{"compound": "(001)-oriented Cu4La3Pt2 surface", "space_group": "C2/m", "system": "8.0-Å-thick slab", "method": "r2SCAN meta-GGA", "density of states within about 0.2 eV of the Fermi level [states/eV per atom]": 0.647}
{"compound": "(0001)-oriented Mo2TaW2 surface", "space_group": "R-3m", "system": "4.6-Å-thick slab", "method": "vdW-DF-cx", "density of states within about 0.2 eV of the Fermi level [states/eV per atom]": 1.133}
{"compound": "Nb3VN4", "space_group": "P3m1", "system": "(11-20) surface, 7.8 Å film", "method": "DFT (PBEsol)", "density of states within about 0.2 eV of the Fermi level [states/eV per atom]": 0.501}
{"compound": "Ag2CuInS4", "space_group": "I-4", "system": "(100) surface, 14.0 Å film", "method": "r2SCAN meta-GGA", "density of states within about 0.2 eV of the Fermi level [states/eV per atom]": 0.536}